With DFT-r2SCAN, we obtain for 3C-SiC:Pb (F-43m, [Pb] = 3.0×10²¹ cm⁻³, 6.25% of Si sites) (neutral dopants in a periodic supercell, undoped r2SCAN lattice parameters, without SOC) (remark: not checked against measurements) a shift on doping of the lowest level into which the valence band edge splits of -0.829 eV, a spectral weight of the lowest level into which the valence band edge splits of 10 %, a shift on doping of the second-lowest level into which the valence band edge splits of 0.046 eV and a spectral weight of the second-lowest level into which the valence band edge splits of 81 %.
Calculations on a Zn atom (neighbours O at 1.92, 1.93 and 1.94 Å; H at 1.64 Å; nearest metal In at 2.92 Å; 1.64 Å from the defect) at an O vacancy holding one H (charge +1; as H on metal; the missing O was bonded to 2 In and 1 Zn; nearest metals Zn at 1.8 Å, In at 2.0 Å, In at 2.3 Å, In at 3.2 Å and Zn at 3.5 Å) in amorphous In-Zn oxide (In:Zn = 1:2) with DFT-r2SCAN (remark: not checked against measurements; a learned potential made the glass; without the cell's charged background, about 0.2 eV higher per unit of positive charge; with the core hole its sign may differ) yield an initial-state Zn 1s binding-energy shift (relative to its element's mean in the defect-free film) of 0.63 eV and an initial-state Zn 1s binding-energy shift (relative to the same atom without the defect) of 1.07 eV.
Calculations on Hg on Sn's site in rutile SnO2 [P42/mnm] (net spin 1 μB at charge -1 and 0 μB at charge -2) with DD-r²SCAN (remark: from an extrapolated curve; such barriers missed their lab check, and real ones can be far lower) yield a classical capture barrier from the configuration-coordinate curves (hole capture at charge -2) of 1.32 eV.
With PBEsol (partly with r²SCAN force constants) + T-matrix and Boltzmann transport, we obtain for the Ga_C defect in 4H-silicon carbide [P6_3mc] (4H polytype, C(h) site, neutral charge state, 1 unpaired electron, defect concentration 1×10²⁰ cm⁻³, directionally averaged) (remark: the same calculation in r2SCAN missed its lab check; leaves out scattering by the defect's spin or reorientation; rough, as its electronic state depends on the k-points; sensitive to a small gap between the defect's levels) a lattice thermal conductivity at 200 K of 186 W/(m K), a lattice thermal conductivity at 400 K of 95.8 W/(m K) and a lattice thermal conductivity at 600 K of 69.1 W/(m K).
Calculations on the gas-phase abstraction Ir(EtCp)(CO)2 + CH3 → Ir(cyclo[C(CH2CH2)CHCHCHCH])(CO)2 + CH4 with transition-state theory with Eckart tunneling on ωB97M-V//ωB97X-D3(BJ) (remark: not checked against measurements) yield a log10 of the reaction probability per collision (100 °C, high-pressure limit) of -11.0, a log10 of the reaction probability per collision (200 °C, high-pressure limit) of -9.9, a log10 of the reaction probability per collision (300 °C, high-pressure limit) of -9.0 and a log10 of the reaction probability per collision (400 °C, high-pressure limit) of -8.4.
With ωB97X-D3(BJ), we obtain for an intermediate of the gas-phase ligand exchange TaCp(CO)4 + AlH3 → TaH(CO)4 + AlH2Cp (S = 0, new bonds formed and old bonds not yet broken) an entropy at 298 K and 1 bar relative to the separated reactants of -150.3 J/(mol K), a Ta-Al distance (additional bond between the two reactants) of 3.23 Å, a Ta-Al Mayer bond order (additional bond between the two reactants) of 0.22 and a total Hirshfeld charge on the first reactant's atoms of 0.13 e.
Calculations on a surface Al atom (bonded to F and 3 N; 1.7 Å below the adsorbate-free surface's top heavy atom) beside intact adsorbed HNMe2 on AlN (0001) face with adsorbed fluorine (F/top-layer Al atomic ratio = 0.75) (adsorbed at an areal density of 1.00/nm²) with r²SCAN ΔSCF on r²SCAN+rVV10 geometries (remark: its lab check passed, but had no case like this; the slab has an unscreened polarization field; a bond of the surface opens) yield a final-state (screening) part of the Al 2p3/2 shift (relative to the substrate's own line) of 0.41 eV.
Calculations on interstitial O in amorphous In-Ga oxide (In:Ga = 3:1) (mean over sites) with HISS + transition-state theory with r²SCAN prefactors (remark: a learned potential made the glass; not checked against measurements; it may sooner change its charge at most sites; a lower hop is often missed) yield a log10 of the lowest-barrier hop's rate per second (charge 0, the O-O bond passes to another pair of O, at 100 °C) of -10.7, a log10 of the lowest-barrier hop's rate per second (charge 0, the O-O bond passes to another pair of O, at 250 °C) of -3.8 and a log10 of the lowest-barrier hop's rate per second (charge 0, the O-O bond passes to another pair of O, at 400 °C) of 0.0.
With DD-PBE0 on HSE06 geometries, we obtain for the Ti_Zr–V_O complex in monoclinic zirconium dioxide (charge 0, spin 1, on the O site with 3 Zr at a mean 2.09 Å, about C1 symmetry, nucleus: O with 4 Zr at 2.10 to 2.28 Å, 4.92 Å from the atom with the most spin) (remark: the sign means little, as η is near 1) a quadrupole coupling eQVzz/h of ¹⁷O of 0.65 MHz.
With r²SCAN ΔSCF on HSE06 geometries, we obtain for an In atom (bonded to 5 O at 2.07 to 2.25 Å; bonded to the added O; 0.6 Å into the amorphous InGaZn4O7 from the interface) at interstitial O (charge -2; 2.2 Å into the amorphous InGaZn4O7 from the interface) in a stack of amorphous Al2O3 on amorphous InGaZn4O7 (remark: atoms' shifts narrowly missed their lab check; one small model of the interface; includes a wider rearrangement of the stack) a core-level In 3d binding-energy shift (relative to the mean line inside the amorphous InGaZn4O7 without the defect) of -0.41 eV.
With r²SCAN + transition-state theory, we obtain for H interstitial in amorphous In-Hf-Zn-O (In:Hf:Zn = 3:1:2) (mean over samples) (remark: a learned potential made the glass; the activation energy is too high, to judge by measurements on In-Ga-Zn oxides) a log10 of the defect's diffusivity in cm²/s (at 100 °C, Fermi level at the conduction band minimum, with trapping at charge -1) of -18.6, a log10 of the defect's diffusivity in cm²/s (at 200 °C, Fermi level at the conduction band minimum, with trapping at charge -1) of -15.0, a log10 of the defect's diffusivity in cm²/s (at 300 °C, Fermi level at the conduction band minimum, with trapping at charge -1) of -12.7 and a log10 of the defect's diffusivity in cm²/s (at 400 °C, Fermi level at the conduction band minimum, with trapping at charge -1) of -11.1.
With rev-vdW-DF2, we obtain for the band of the O-H stretch of hydrogen-bonded OH bonded to two Hf (2 modes per cell) at the reacting site before the step O-H* + Si2Cl6 → O-Si(SiCl3)Cl2* + HCl (SiCl3 = trichlorosilyl) on hydroxylated monoclinic HfO2(-111), with 2.3 terminal OH and 2.3 bridging OH per nm² (1.3 nm² cell) (remark: not checked against measurements) an infrared intensity (per cell, field normal to the surface) of 74 km/mol.
With DFT-r2SCAN, we obtain for a Zn atom (bonded to 5 O; to 4 O without the defect; 3.53 Å from the defect) at an O vacancy (charge +2; the missing O was bonded to 1 In, 1 Ga and 1 Zn; nearest metals Zn at 1.9 Å, In at 2.2 Å, Zn at 2.5 Å, Ga at 3.1 Å and Zn at 3.4 Å) in amorphous InGaZnO4 generated with a cooling rate of 270 K/ps (remark: such values missed their lab check; a learned potential made the glass; includes a lasting rearrangement of the glass) a quadrupole coupling C_Q of ⁶⁷Zn of -23.1 MHz and a field-gradient asymmetry η of 0.69.
Calculations on the ligand transfer F* + HI → I* + HF, which hands I to a top In atom (originally bonded to 3 O and 3 F) on In2O3(111) (bixbyite, Ia-3, fluorinated surface, 3.4 F/nm²) (in-plane supercell area: 1.78 nm2) with ωB97M-V//r²SCAN+rVV10 (remark: r2SCAN+rVV10 missed its lab check on barriers; the reagent may bind far more strongly at the surface's O) yield an activation barrier (from the adsorbed state) of 0.70 eV and an overall barrier (largest rise from any state to a later one, desorption included) of 1.02 eV.
Calculations on an O atom (bonded to 3 Ga; 2.80 Å from the defect) at an O vacancy holding one H (charge -1; as H on metal; the missing O was bonded to 3 Ga; nearest metals Ga at 1.7 Å, Ga at 1.7 Å, Ga at 2.0 Å, Ga at 3.3 Å and Ga at 3.3 Å) in non-crystalline Ga2O3 with LAK on r²SCAN geometries (remark: such values missed their lab check; a learned potential made the glass; metals trap two of the electrons) yield a quadrupole coupling C_Q of ¹⁷O of 3.39 MHz.
Calculations on an O vacancy with added H near the interface of Al2O3 on In0.5Ga0.5As(110) (0.3 Å into the amorphous Al2O3 from interface 1, the upper (110) face of In0.5Ga0.5As against Al2O3) with HISS (remark: one site in one model; includes a wider rearrangement of the stack; the passivant doesn't stay bonded at the defect; its depth differs with its charge; not checked against measurements) yield a binding energy (positive if bound) relative to a free H atom (Fermi level at mid-gap of In0.5Ga0.5As) of 2.76 eV and a binding energy (positive if bound) relative to a free H atom (Fermi level at the CBM of In0.5Ga0.5As) of 2.34 eV.